With r²SCAN, we obtain for Mg2In2Sn3 (space group Cmmm) a CIE L* of 94, a CIE 1976 a* coordinate of 0.00, a b* of 0.00 and a C* of 1.
With r²SCAN, we obtain for T2-MgAl2C2 (space group P-3m1) a magnitude of the Al quadrupole coupling constant of 8.89 MHz, a maximum aluminum nuclear quadrupole resonance (NQR) frequency of 2.67 MHz, a carbon electric field gradient (V_zz) of 0.87 ×10²¹ V/m² and a carbon electric field gradient (EFG) asymmetry parameter of 0.00.
Calculations on ScPtSi3 (space group Cmmm) with r²SCAN yield a λ_dip (reflectance) of 540 nm and a reflectivity at the dip wavelength of 47 %.
With r²SCAN, we obtain for Ti3VGa2 (space group P-3m1) a DOS at E_F of 0.74 per eV per atom.